Calculated properties

## reaction Ir(hfac)(CO)2* → Ir(CO)2* + hfac* on Ir(111) precovered with 5.6 NH per nm², 1.61 nm² cell, hfac: hexafluoroacetylacetonate
harmonic transition-state theory on RPBE//rev-vdW-DF2 results
remark: the layer has a lower arrangement that the search missed; the barrier may be too high, as the path starts above the reactants' lowest state; counts from the reactant's rearranged layer; the top may be too high, as its layer is in a higher form than the reactant's; the search may have missed a lower arrangement of the layer; may be too fast, as any rise to the separated fragments isn't counted
base-10 logarithm of the reaction probability per incident gas molecule at 300 °C, if not blocked by the layer: -24.4

## beta-gallium(III) oxide, defect pair of magnesium replacing gallium and beryllium replacing gallium, lowest-energy configuration for each charge state
HSE06 hybrid DFT results
remark: the supercell may bias an open shell's anisotropy; not checked against measurements
ΔE^f (q = -1, E$_{F}$ = E$_{v}$, hydrostatic, ΔV/V$_{0}$ = -1.5%): -55 meV
ΔE^f (q = -1, E$_{F}$ = E$_{v}$, hydrostatic, ΔV/V$_{0}$ = +1.5%): 46 meV
change in defect formation energy at -2% biaxial strain in the (001) plane for charge state -1, with the Fermi level at the VBM: -28 meV
change in defect formation energy at +2% biaxial strain in the (001) plane for charge state -1, with the Fermi level at the VBM: -144 meV
ΔE$_{f}$ (q = -1, E$_{F}$ = E$_{VBM}$) at -1% strain under uniaxial stress along [100]: 26 meV
ΔE$_{f}$ (q = -1, E$_{F}$ = E$_{VBM}$) at +1% strain under uniaxial stress along [100]: -32 meV

## h-boron nitride (space group P6$_{3}$/mmc), interstitial copper atom
G0W0@r²SCAN + r²SCAN+rVV10 relaxation energies results
remark: a lower state may be missing; less sure for a partly filled d or f shell; the host's gap may be too narrow; not converged with the cell's size; not checked against measurements
donor level (+/0) above E$_{v}$: 4.62 eV
acceptor level (0/-) above E$_{v}$: 4.87 eV

## gaseous TeCl(OtBu)⁺, doublet, cation of: (tert-butoxo)chlorotellurium
ωB97X-D3(BJ) results
energy of zero-point vibrations: 3.468 eV

## amorphous In-Ga-O with In:Ga = 1:5, O atom (bonded to 1 In and 2 Ga at 1.82 to 2.13 Å), undefected host, quenched structure no. 5
HSE06 on r²SCAN geometries results
remark: such values missed their lab check; a learned potential made the glass
¹⁷O C_Q: 6.66 MHz

## AlN (10-10) facet with one Al–NH$_{2}$ bond per top Al and one N–H bond per top N, reaction NH2* + H2O2 → OOH* + NH3 (surface group's replacement), 0.93 nm² supercell
RPBE//r²SCAN+rVV10 results
remark: not checked against measurements
energy of adsorption of the unreacted species (exothermic taken as negative): -0.18 eV
ΔE from infinitely separated reactants to infinitely separated products for the best of the sites tested: -0.82 eV

## B at a Σ = 5 (001) twist boundary in fcc Cu, 0.64 nm² per solute atom
RPBE results
remark: the same calculation in r2SCAN missed its lab check
E$_{seg}$ at the most stable segregation site, relative to an interstitial site in bulk Cu (negative if bound): -1.28 eV

## hexagonal TaN (tantalum mononitride) (space group P-62m), interstitial iridium diffusion
PBEsol on r²SCAN geometries results
remark: not checked against measurements
migration energy along [001]: 2.82 eV
E$_{m}$ (3D), upper bound: 3.78 eV